Computed values

cubic Na3SbTe3 (P213, no. 198) by r2SCAN+rVV10 -> calculated E_gap 1.74 eV
tetragonal La2YO3TeI (P4/nmm, no. 129) by HSE06 -> calculated E_gap 2.88 eV